Calculated properties

- initially bare Ag(111), after adsorbing 1.2 Br per nm², reaction Br(g) → Br(surface), 0.86 nm² cell: RPBE//r2SCAN+rVV10 (remark: r2SCAN+rVV10 missed its lab check) average reaction energy from zero to this coverage -2.19 eV
- Ge(100)-(2×1), with one Cl on each dimer atom, after adsorbing 0.8 O per nm², reaction O(g) → O(surface), 1.28 nm² cell: rev-vdW-DF2//r2SCAN+rVV10 (remark: r2SCAN+rVV10 missed its lab check on metals; a rebuilt layer, which a real surface needn't reach) average reaction energy from zero to this coverage -5.47 eV
- initially unpassivated ruthenium (10-10) surface with hydrogen adsorbed to an areal density of 1.1 atoms/nm², reaction H(g) → H(surface), A = 0.92 nm² per surface cell: r2SCAN+rVV10 (remark: this method missed its lab check; r2SCAN+rVV10's magnetism here may be an artefact) average reaction energy from zero to this coverage -2.96 eV
- Br-adsorbed Si(111) (θ = 11.7 Br/nm², clean starting surface: 2×2 with adatoms and rest atoms), reaction HBr(g) → Br(surface) + 1/2 H2(g), A = 1.53 nm² per surface cell: HSE06//r2SCAN+rVV10 (remark: r2SCAN+rVV10 missed its lab check on metals; a rebuilt layer, which a real surface needn't reach; this coverage is unstable against its neighbours, or a lower structure was missed) average reaction energy from zero to this coverage -1.03 eV
- 4H-SiC(000-1), with one H on each top C atom, after replacing 9.2 H per nm² by Cl, reaction H(surface) + 1/2 Cl2(g) → Cl(surface) + 1/2 H2(g), 0.98 nm² cell: HSE06//r2SCAN+rVV10 (remark: r2SCAN+rVV10 missed its lab check on metals; a rebuilt layer, which a real surface needn't reach; on the hexagonally stacked one of this polytype's two terraces) average reaction energy from zero to this coverage 0.26 eV
- hydroxylated monoclinic ZrO2(001) surface bearing 7.5 bridging OH/nm², after 3.7 OH/nm² were substituted by Br, reaction OH(surface) + HBr(g) → Br(surface) + H2O(g), A = 1.07 nm² per surface cell: RPA@PBEsol//r2SCAN+rVV10 (remark: not checked against measurements) average reaction energy from zero to this coverage -0.02 eV
- initially bare hexagonal La2O3(0001) after adsorption of 11.6 HF per nm², reaction HF(g) → HF(surface, split or whole), A = 1.20 nm² per surface cell: r2SCAN+rVV10 (remark: not checked against measurements; a rebuilt layer, which a real surface needn't reach) average reaction energy from zero to this coverage -2.26 eV, mean energy change of the reaction on going from 7.5 nm⁻² to this coverage -1.55 eV
- initially bare Au(111), after adsorbing 6.9 F per nm², reaction 1/2 F2(g) → F(surface), 0.87 nm² cell: rev-vdW-DF2//r2SCAN+rVV10 (remark: r2SCAN+rVV10 missed its lab check; a rebuilt layer, which a real surface needn't reach) average reaction energy from zero to this coverage -1.65 eV, mean energy change of the reaction on going from 4.6 nm⁻² to this coverage -1.60 eV